Simulation summary

PBE0-D3(BJ)//ωB97X-D3(BJ) predicts that the gas-phase dissociative ionization e⁻ + AlCl3(PMe3) → AlCl3⁺ + PMe3 + 2 e⁻ (remark: not checked against measurements) has a 0 K thermochemical threshold energy of 12.90 eV.

B2GP-PLYP-D3(BJ)//ωB97X-D3(BJ) gives the gas-phase ion-pair formation e⁻ + SiH3(OPh) → SiH3⁺ + OPh⁻ + e⁻ (remark: not checked against measurements) a 0 K thermochemical threshold energy of 9.73 eV.

B2GP-PLYP-D3(BJ)//ωB97X-D3(BJ) predicts that the gas-phase ion-pair formation e⁻ + MeC≡CMe → CH3CC⁻ + CH3⁺ + e⁻ (parent molecule: 2-butyne) (remark: not checked against measurements) has a 0 K thermochemical threshold energy of 12.43 eV.

ωB97M-V//ωB97X-D3(BJ) predicts that the gas-phase electron–WOS collision process yielding the WO⁺ fragment ion, a neutral S atom and 2 free electrons (remark: not checked against measurements; a ground state's spin is unsure; spin-contaminated) has a 0 K thermochemical threshold energy of 12.70 eV.

CCSD(T)//ωB97X-D3(BJ) gives the gas-phase dissociative ionization e⁻ + BF(OH) → B(OH)⁺ + F + 2 e⁻ (remark: not checked against measurements) a 0 K thermochemical threshold energy of 14.74 eV.

ωB97M-V//ωB97X-D3(BJ) gives the gas-phase dissociative electron attachment e⁻ + TaCl3(OEt) → TaCl2(OEt)⁻ + Cl (remark: not checked against measurements) a 0 K thermochemical threshold energy of 3.50 eV.

CCSD(T)//ωB97X-D3(BJ) predicts that the gas-phase ion-pair formation e⁻ + OsO → Os⁺ + O⁻ + e⁻ (remark: not checked against measurements; some of this molecule's thresholds have a large triples correction; a ground state's spin is unsure; lacks the spin-orbit correction) has a 0 K thermochemical threshold energy of 11.90 eV.

B2GP-PLYP-D3(BJ)//ωB97X-D3(BJ) predicts that the gas-phase DEA channel SnCl$_{4}$(PH$_{3}$) + e⁻ → SnCl$_{4}$⁻ + PH$_{3}$ (remark: not checked against measurements) has a 0 K thermochemical threshold energy of -2.30 eV.

B2GP-PLYP-D3(BJ)//ωB97X-D3(BJ) predicts that the gas-phase dissociative electron attachment e⁻ + SiMeF2 → SiF2⁻ + CH3 (remark: not checked against measurements) has a 0 K thermochemical threshold energy of 1.52 eV.

B2GP-PLYP-D3(BJ)//ωB97X-D3(BJ) gives the gas-phase dissociative ionization e⁻ + RhMe → Rh⁺ + CH3 + 2 e⁻ (remark: not checked against measurements; a ground state's spin is unsure; an atom's spin-orbit lowering may be too small) a 0 K thermochemical threshold energy of 9.72 eV.

B2GP-PLYP-D3(BJ)//ωB97X-D3(BJ) predicts that OH⁻ formation from gaseous CoO(OH) by electron-induced ion-pair dissociation, leaving CoO⁺ (remark: not checked against measurements) has a 0 K thermochemical threshold energy of 10.91 eV.

ωB97M-V//ωB97X-D3(BJ) gives the gas-phase ion-pair formation e⁻ + GaH2Ph → GaHPh⁺ + H⁻ + e⁻ (remark: not checked against measurements) a 0 K thermochemical threshold energy of 8.94 eV.

PBE0-D3(BJ)//ωB97X-D3(BJ) predicts that the gas-phase dissociative electron attachment e⁻ + GaMe(OH2) → Ga(OH2) + CH3⁻ (remark: not checked against measurements) has a 0 K thermochemical threshold energy of 2.67 eV.

PBE0-D3(BJ)//ωB97X-D3(BJ) predicts that the gas-phase ion-pair formation e⁻ + Si(iBu)Cl2 → Si(iBu)Cl⁺ + Cl⁻ + e⁻ (remark: not checked against measurements) has a 0 K thermochemical threshold energy of 7.90 eV.

r2SCAN-D4//ωB97X-D3(BJ) predicts that the gas-phase dissociative electron attachment e⁻ + W(tBu)F5 → W(tBu)F4⁻ + F (remark: not checked against measurements) has a 0 K thermochemical threshold energy of 2.89 eV.

PBE0-D3(BJ)//ωB97X-D3(BJ) predicts that the process SiHClBr$_{2}$(g) + e⁻ → SiHBr$_{2}$(g) + Cl⁺(g) + 2e⁻ (remark: not checked against measurements) has a 0 K thermochemical threshold energy of 17.48 eV.